Simulation summary

Formula & Symmetry & System & Functional & Remark & Result \\
\hline
in-plane Ti diffusion along the coincidence interface between Ir(111) and Si-terminated 3C-SiC(111) & - & 4:3 coincidence cell, rotation angle 30°, SiC strained by 1.9% and 1.9% & PBEsol & the same calculation in r2SCAN missed its lab check; an idealized interface & relative energy of substitutional Ti, referenced to the most stable Ti state there 0.00 eV; substitutional titanium–iridium vacancy pair energy relative to the most stable titanium state there 1.33 eV \\
reaction Al(EtCp)* → Al* + (EtCp)* on Al-terminated Ni2Al3(10-11) & - & - & RPBE//rev-vdW-DF2 & this method puts whole depositions too far uphill & reaction energy for separately adsorbed reactants and products -0.24 eV \\
Al substituting for Mo at the tetragonal MoSi₂(110)/Ta-terminated WC-type TaN(0001) coincidence interface & - & solute replacing Mo, d = 3.4 Å from the interface plane, solute density 1/0.71 nm⁻², coincidence cell 4:9, twist 0.1°, ε(TaN) = 2.8%, 2.5% & r²SCAN & not checked against measurements; an idealized interface, with no sites tried inside the TaN & solute segregation energy, referenced to a substitutional site in bulk MoSi₂ (negative values favour segregation) -0.41 eV \\
gaseous GeMeF2 & - & name: difluoro(methyl)germanium & G0W0@ωB97X-D3(BJ)//ωB97X-D3(BJ) & not checked against measurements & negative of the energy of occupied level 13 relative to vacuum, counted from the highest, degenerate levels grouped 16.0 eV; negative of the energy of occupied level 14 relative to vacuum, counted from the highest, degenerate levels grouped 16.2 eV; negative of the energy of occupied level 15 relative to vacuum, counted from the highest, degenerate levels grouped 18.3 eV; negative of the energy of occupied level 16 relative to vacuum, counted from the highest, degenerate levels grouped 18.7 eV; negative of the energy of occupied level 17 relative to vacuum, counted from the highest, degenerate levels grouped 23.7 eV; negative of the energy of occupied level 18 relative to vacuum, counted from the highest, degenerate levels grouped 35.8 eV \\
monoclinic HfO2 & P21/c & Sc on Hf's site next to Zr on Hf's site, charge +1, spin 1, about C1 symmetry, nucleus: Zr with 7 O at 2.04 to 2.28 Å, part of the defect, 4.53 Å from the atom with the most spin & PBEsol on HSE06 geometries & the isotropic part lacks core polarization & ⁹¹Zr dipolar hyperfine term T (A∥ = a_iso + 2T) -0.18 MHz \\
gas-phase ion-pair formation e⁻ + ZrCl3(hmds) → ZrCl2(hmds)⁺ (rearranged) + Cl⁻ + e⁻ & - & hmds: bis(trimethylsilyl)amido & PBE0-D3(BJ)//ωB97X-D3(BJ) & not checked against measurements & thermochemical threshold at 0 K 6.96 eV \\
one Si atom on free-standing monolayer h-BN with a single B vacancy whose 3 rim atoms are replaced by O & - & - & transition-state theory on rev-vdW-DF2 on r2SCAN+rVV10 geometries & not checked against measurements; bonds of the sheet break open; the atom probably desorbs more easily than it passes; rough, by a factor of ten or more; no tunnelling & common logarithm of the rate per second of passage over the barrier through the sheet, from where it lands, at 25 °C -22.1; common logarithm of the rate per second of passage over the barrier through the sheet, from where it lands, at 400 °C -2.8 \\
gas-phase ion-pair formation e⁻ + Sn(NMe2)2 → Sn(NMe2)⁻ + NMe2⁺ (rearranged) + e⁻ & - & - & CCSD(T)//ωB97X-D3(BJ) & not checked against measurements & thermochemical threshold at 0 K 7.69 eV \\
HZO & Pc & Zr-site Al neighboring O-site C (AlZr–CO), polar orthorhombic phase, Hf and Zr in alternate (001) planes, charge +3, at a 3-fold site of O, C1 symmetry, local vibrational mode: the 3rd highest of 3 & RPBE at r2SCAN's lattice & its lab check passed, but had no case like this; may lie within the host's longitudinal optical band & harmonic vibrational frequency 789 cm^-1 \\
TiB2 & P6/mmm & Ge migration by the interstitial mechanism & optB86b-vdW on r2SCAN geometries & not checked against measurements & migration barrier within the (001) plane 3.51 eV; upper bound on the 3D migration barrier 3.75 eV; E_int − E_min, with E_int for the true interstitial and E_min for the lowest-energy form, on a host site 2.78 eV; Em for the direct interstitial mechanism, solute never residing on a host site 0.73 eV \\
α-Al2O3 & R-3c & Pt on Al's site, charge -3, Pt relaxed off the site & PBEsol (partly with r2SCAN force constants) + T-matrix & not checked against measurements; the defect's scattering is probably a little low; a charged defect's resonance can depend on the cell's size & lowest frequency of resonant phonon scattering, identified from phase shifts, sharp or broad 2.5 THz \\
the aqueous cleavage of the Si-O bond of Si(OH)F2-OH by HF with H3PO4 & - & 3 further explicit waters, etchant at 1 mol/L, its parts already together, associative path & ωB97M-V/C-PCM//B3LYP-D4 & this method missed its lab check; the change with temperature is unreliable & base-10 logarithm of the per-bond Eyring rate in s⁻¹ at 80 °C and a pre-associated etchant concentration of 1 mol L⁻¹ 4.8; base-10 logarithm of the per-bond Eyring rate in s⁻¹ at 160 °C and a pre-associated etchant concentration of 1 mol L⁻¹ 4.4 \\
(Be, Si)-codoped AlN in the rocksalt structure (25% and 25% of cation sites, respectively) & - & zero external stress, random alloy modelled by one Al₂₄Be₁₂Si₁₂N₄₈ SQS & HSE06 on r2SCAN+rVV10 geometries & not checked against measurements & E_VBM − E_VBM(wurtzite), aligned at the anions 0.09 eV; CBM offset from the wurtzite phase with alignment at the anions -0.13 eV \\
amorphous SiOCN with 11 at.% H (Si₄₀O₄₀N₁₈C₁₀H₁₄ model) & - & reaction Si-O + CH3OH → Si-OCH3 + H-O of one molecule with one Si-O bond, single typical site: bond length 1.64 Å, Si under attack with 2 O and 2 C neighbors, departing O with 2 Si neighbors and a bond angle of 120° & r2SCAN+rVV10 & this method missed its lab check on reaction energies; the glass is a bond-switching model; other bonds change too; the attacked bond doesn't fully break & Gibbs free energy of reaction at 25 °C with each gas at 1 bar 2.14 eV; Gibbs free energy of reaction at 400 °C with each gas at 1 bar 2.90 eV; Gibbs free energy of reaction at 900 °C with each gas at 1 bar 3.87 eV \\
cubic yttria & - & Y-site Co (CoY), yttrium site having 6 oxygen neighbours, mean distance 2.28 Å, excess of spin-up over spin-down worth 4 μB at charge 0 and 3 μB at charge -1 & HSE06 & such values missed their lab check & lattice relaxation energy in charge state 0, starting from the relaxed structure of charge state -1 1.13 eV; Huang–Rhys factor for lattice relaxation after the charge-state change -1 → 0, evaluated in charge state 0 22; effective phonon energy at charge 0, 0/-1 configuration coordinate 48 meV; lattice relaxation energy in charge state -1, starting from the relaxed structure of charge state 0 1.21 eV; Huang–Rhys factor for lattice relaxation after the charge-state change 0 → -1, evaluated in charge state -1 25; effective phonon energy at charge -1, 0/-1 configuration coordinate 43 meV \\
silanol-terminated SiO₂ (α-cristobalite, (101) face) with 4.9 single ≡Si–OH sites per nm² & - & C atom (in a molecule with no bond to the surface; bonded to 3 H and N; one of 4 alike) of intact adsorbed Zr(NEtMe)4, areal coverage of 0.61 per square nanometer & r2SCAN on r2SCAN+rVV10 geometries & at best metastable, as a reacted form is lower & Bader atomic charge q(C) in the electronic ground state 0.44 e; Bader charge of C with the core hole (hole charge included) -0.74 e; Bader electrons gained by the adsorbate upon core-hole creation (overestimates the charge transfer) 0.06; spread of initial-state C 1s binding-energy shifts over like sites (maximum minus minimum) 0.30 eV \\